According to r²SCAN+rVV10//rev-vdW-DF2, the surface reaction CH$_2$CHCH(ads) + O(ads) → CH$_2$CHC(ads) + OH(ads) on Pt(111) (remark: not checked against measurements) has a reaction energy (each species adsorbed separately) of -0.13 eV.
At the r²SCAN+rVV10 level, the reaction Si-C + CH3OH → Si-OCH3 + H-C of one molecule with one Si-C bond in amorphous organosilica (SiCOH) with a quarter of its siloxane linkages replaced by Si-CH$_2$-Si (represented by Si$_{32}$C$_{16}$O$_{48}$H$_{32}$) (single site chosen for a low-energy product: bond length 1.84 Å, Si under attack with 3 O and 1 C neighbors, departing C with 2 H and 2 Si neighbors and angles to the bond of 106°, 111° and 117°) (remark: this method missed its lab check on reaction energies; the glass is a bond-switching model) shows a reaction energy (from the free gas and the empty glass, negative if favourable) of -1.32 eV.
According to r²SCAN+rVV10//rev-vdW-DF2, *SiH$_4$ + *F → *SiH$_3$ + *HF over Si-terminated HfSi(210) (cell axes b < c < a) (remark: not checked against measurements) has a reaction energy (each species adsorbed separately) of 1.32 eV.
According to r²SCAN+rVV10//rev-vdW-DF2, SiI$_2$N(CH$_3$)$_2$* dissociation to SiIN(CH$_3$)$_2$* and I* on Mo/Si-terminated t-MoSi$_2$(110) (remark: not checked against measurements; an adsorbate has partly split) has a reaction energy (each species adsorbed separately) of -0.11 eV.